CoPtGeSi (P21) | DFT-PBE | Pt-site bond length averaged over the 13 nearest neighbours: 2.842 Å
HfCo2PtSi4 (Pm) | DFT-PBE | Pt-site bond length averaged over the 13 nearest neighbours: 2.851 Å